Computed values

compound & space group & system & theory & Seebeck coefficient at 600 K (doping 1e+18 per cm³) [μV/K] & Seebeck coefficient at 600 K (doping 1e+19 per cm³) [μV/K] & Seebeck coefficient at 600 K (doping 1e+20 per cm³) [μV/K] & Seebeck coefficient at 600 K (doping 1e+21 per cm³) [μV/K] \\
\hline
ZrGeF$_6$ & #13 & conduction-band electrons & HSE06 + spin-orbit coupling & -772 & -574 & -376 & -180 \\